Simulation summary

formula & space group & case & method & remark & result \\
\hline
zinc-blende InP & F-43m & Ag on In's site, net spin 2 μB at charge 0 and 1 μB at charge -1 & HISS & such values missed their lab check & emission linewidth at 0 K for electron capture by the 0 charge state 0.13 eV; free-to-bound emission linewidth at 0 K (hole capture in charge state -1) 0.12 eV \\
wurtzite ZnO & P63mc & Cu on Zn's site next to a vacancy of O, net spin 1 μB at charge +2 and 0 μB at charge +1 & DD-r2SCAN & such values missed their lab check & free-to-bound emission linewidth at 0 K (hole capture in charge state +1) 0.45 eV \\
rutile SnO2 & P42/mnm & Re on Sn's site, net spin 1 μB at charge +2 and 2 μB at charge +1 & DD-r2SCAN & such values missed their lab check & emission linewidth at 0 K for electron capture by the +2 charge state 0.52 eV; free-to-bound emission linewidth at 0 K (hole capture in charge state +1) 0.54 eV \\
zinc blende GaP & - & substitutional Cu impurity at the Ga site, net spin 2 μB at charge 0 and 1 μB at charge -1 & HISS & such values missed their lab check & emission linewidth at 0 K for electron capture by the 0 charge state 0.13 eV; free-to-bound emission linewidth at 0 K (hole capture in charge state -1) 0.13 eV \\
rutile (TiO$_2$) & - & substitutional Tc impurity at the Ti site, net spin 2 μB at charge -1 and 3 μB at charge -2 & DD-r2SCAN & depends on the cell's size; the host also self-traps holes; such values missed their lab check & free-to-bound emission linewidth at 0 K (hole capture in charge state -2) 0.51 eV \\
m-HfO$_2$ & - & substitutional Sc impurity at the Hf site paired with a Cu interstitial defect, net spin 0 μB at charge +2 and 1 μB at charge +1 & hybrid DFT (HSE06) & such values missed their lab check & emission linewidth at 0 K for electron capture by the +2 charge state 0.59 eV \\
C & No. 227 & Co at a substitutional site, net spin 2 μB at charge -1 and 3 μB at charge -2 & DD-r2SCAN & such values missed their lab check & emission linewidth at 0 K for electron capture by the -1 charge state 0.27 eV; free-to-bound emission linewidth at 0 K (hole capture in charge state -2) 0.25 eV \\
wurtzite AlN & - & substitutional Ca impurity at the Al site paired with a H interstitial defect, net spin 1 μB at charge -1 and 0 μB at charge -2 & hybrid DFT (HSE06) & one charge is never the lowest (negative U); the pair isn't bound at some charges; such values missed their lab check & emission linewidth at 0 K for electron capture by the -1 charge state 0.73 eV; free-to-bound emission linewidth at 0 K (hole capture in charge state -2) 0.60 eV \\
hexagonal La$_2$O$_3$ & - & substitutional N impurity at the O site, net spin 2 μB at charge +3 and 1 μB at charge +2 & DD-r2SCAN & one charge is never the lowest (negative U); the host also self-traps holes; such values missed their lab check & free-to-bound emission linewidth at 0 K (hole capture in charge state +2) 0.47 eV \\
zinc blende CdTe & No. 216 & substitutional Pd impurity at the Cd site, net spin 3 μB at charge +1 and 2 μB at charge 0 & DFT (r2SCAN) & such values missed their lab check & emission linewidth at 0 K for electron capture by the +1 charge state 0.10 eV \\
alpha-quartz SiO$_2$ & No. 154 & substitutional As impurity at the Si site paired with a substitutional C impurity at the O site, net spin 1 μB at charge +2 and 0 μB at charge +1 & DD-r2SCAN & it has rearranged away from the named sites; the same atoms are lower as another defect; such values missed their lab check & emission linewidth at 0 K for electron capture by the +2 charge state 0.70 eV; free-to-bound emission linewidth at 0 K (hole capture in charge state +1) 0.61 eV \\
HfSiO4 & I41/amd & N on O's site, net spin 1 μB at charge +2 and 0 μB at charge +1, in a metastable form at charge +2 & hybrid DFT (HSE06) & one charge is never the lowest (negative U); the same atoms are lower as another defect; the spin is unsure; such values missed their lab check & emission linewidth at 0 K for electron capture by the +2 charge state 0.63 eV \\
zinc-blende GaAs & F-43m & interstitial Mo, net spin 1 μB at charge +1 and 0 μB at charge 0 & DFT (r2SCAN) & such values missed their lab check & emission linewidth at 0 K for electron capture by the +1 charge state 0.11 eV; free-to-bound emission linewidth at 0 K (hole capture in charge state 0) 0.11 eV \\
ordered Hf$_{0.5}$Zr$_{0.5}$O$_2$ & No. 7 & substitutional N impurity at the O site, on the O site with 2 Hf + 2 Zr neighbours at a mean 2.19 Å, net spin 0 μB at charge +5 and 1 μB at charge +4, in a metastable form at charge +5 & hybrid DFT (HSE06) & it has rearranged away from the named sites; one charge is never the lowest (negative U); an unsure charge correction; a lower structure may be missing; such values missed their lab check & emission linewidth at 0 K for electron capture by the +5 charge state 0.58 eV \\
sapphire (Al$_2$O$_3$) & - & substitutional As impurity at the O site, net spin 0 μB at charge +5 and 1 μB at charge +4 & hybrid DFT (HSE06) & it has rearranged away from the named sites; an unsure charge correction; such values missed their lab check & emission linewidth at 0 K for electron capture by the +5 charge state 0.69 eV; free-to-bound emission linewidth at 0 K (hole capture in charge state +4) 0.68 eV \\
monoclinic ZrO2 & P21/c & Ti on Zr's site, net spin 0 μB at charge 0 and 1 μB at charge -1 & HISS & the host also self-traps holes; such values missed their lab check & free-to-bound emission linewidth at 0 K (hole capture in charge state -1) 0.60 eV \\